Simulation summary

AlN, substitutional Ca impurity at the Al site next to a substitutional Sc impurity at the Al site, charge +1, spin 1, about Cs symmetry, nucleus: Al with 4 N at 1.86 to 1.90 Å, 1.9 Å from the atom with the most spin, mean of 2 alike / DD-PBE0 on HSE06 geometries / ²⁷Al C_Q 6.63 MHz / N↑ − N↓ in the atom's Voronoi cell -0.004 electrons
θ-Al₂O₃, substitutional Ga impurity at the Al site next to an O-site vacancy, charge -1, spin 1/2, on the Al site with 4 O at a mean 1.77 Å and the O site with 3 Al at a mean 1.79 Å, about C1 symmetry, nucleus: Al with 3 O at 1.81 to 1.88 Å and 1 Ga at 2.42 Å, 2.99 Å from the atom with the most spin / r²SCAN on HSE06 geometries / ²⁷Al C_Q -7.95 MHz / N↑ − N↓ in the atom's Voronoi cell 0.202 electrons